Calculated properties

PET-OMAD-S (machine-learned potential) run on In2PAs in C2/m finished: bulk modulus K = 53 GPa